{"compound": "GaCl(AsH₃)⁺ → Cl⁺ + Ga(AsH₃) in the gas phase", "method": "ωB97M-V//ωB97X-D3(BJ)", "remark": "not checked against measurements", "E_diss at 0 K [eV]": 9.30}